1. Cs2AgHgBr6 in I4/mmm: r2SCAN meta-GGA coherence length without defects in r2SCAN 343 nm, London penetration depth without defects in r2SCAN 145 nm, product of λ and the phonons' mean square energy in r2SCAN 49 meV², logarithmic mean energy of the phonons that couple in r2SCAN 7.0 meV
2. Rh3BiH in Pm-3m: r2SCAN meta-GGA coherence length without defects in r2SCAN 473 nm, London penetration depth without defects in r2SCAN 70 nm, product of λ and the phonons' mean square energy in r2SCAN 220 meV², logarithmic mean energy of the phonons that couple 15.0 meV
3. LiSn4Se8 in F-43m: r2SCAN meta-GGA coherence length without defects in r2SCAN 883 nm, London penetration depth without defects in r2SCAN 90 nm, product of λ and the phonons' mean square energy in r2SCAN 98 meV², logarithmic mean energy of the phonons that couple in r2SCAN 12.4 meV
4. LiN2 in P6_3/mmc: r2SCAN meta-GGA coherence length without defects in r2SCAN 3383 nm, London penetration depth without defects in r2SCAN 53 nm, product of λ and the phonons' mean square energy in r2SCAN 781 meV², logarithmic mean energy of the phonons that couple in r2SCAN 28.3 meV, depairing current density without defects 1 MA/cm²